Computed values

* Cs4Au4I3Br9 in Amm2: SCAN (remark: doubtful: it includes the strain energy of another functional's geometry) energy relative to the composition-weighted average of CsAuBr3 and CsAuI3 in their I4/mmm forms -4.493 meV/atom
* Cs2Au2I5Br in Fmm2: PBEsol energy relative to the composition-weighted average of CsAuBr3 and CsAuI3 in their I4/mmm forms -0.246 meV/atom
* Cs4Au4I7Br5 in Cmm2: SCAN (remark: doubtful: it includes the strain energy of another functional's geometry) energy relative to the composition-weighted average of CsAuBr3 and CsAuI3 in their I4/mmm forms 0.419 meV/atom